Simulation summary

crystal & symmetry & system & functional & result \\
\hline
CoRuCaSi$_{2}$ & I-4m2 & Ni-for-Co substitution ($\mathrm{Ni_{Co}}$), 1 of 5 replaced & DFT-r2SCAN & lattice constant a 4.017 Å; unit cell dimension c 9.860 Å; average of the 4 shortest interatomic distances from the doping site 2.362 Å; change in cell volume per atom 0.031 % \\
Nb$_{3}$TaZr$_{2}$N$_{6}$ & Pm & O-for-N substitution ($\mathrm{O_{N}}$) (next to 3 Nb and 3 Zr), 1 of 12 replaced & DFT-r2SCAN & lattice constant a 3.024 Å; lattice parameter b 5.599 Å; unit cell dimension c 8.003 Å; average of the 6 shortest interatomic distances from the doping site 2.281 Å; change in cell volume per atom 0.203 % \\
ZnLaSbS & R-3m & Hf-for-La substitution ($\mathrm{Hf_{La}}$), 1 of 8 replaced & DFT-r2SCAN & lattice constant a 4.588 Å; unit cell dimension c 34.67 Å; average of the 4 shortest interatomic distances from the doping site 2.498 Å; change in cell volume per atom -2.486 % \\
Ti2Ni3CuAl2 & P3m1 & - & DFT-r2SCAN & lattice constant a 4.020 Å; unit cell dimension c 7.579 Å \\
SnGe2STe2 & Pm & - & DFT-r2SCAN & lattice constant a 7.513 Å; lattice parameter b 4.130 Å; unit cell dimension c 11.04 Å \\
Ni$_{3}$CoGe$_{2}$Si$_{2}$ & Amm2 & - & DFT-r2SCAN & lattice constant a 3.190 Å; lattice parameter b 6.376 Å; unit cell dimension c 9.458 Å \\
Sn$_{5}$S$_{4}$Se$_{6}$ & P3m1 & - & HSE06+D3 & lattice constant a 3.746 Å; unit cell dimension c 31.27 Å \\
Sr$_{2}$Zn$_{2}$GeSn & P-6m2 & Si-for-Ge substitution ($\mathrm{Si_{Ge}}$), 1 of 4 replaced & DFT-r2SCAN & lattice constant a 4.471 Å; unit cell dimension c 9.126 Å; average of the 3 shortest interatomic distances from the doping site 2.545 Å; change in cell volume per atom -0.280 % \\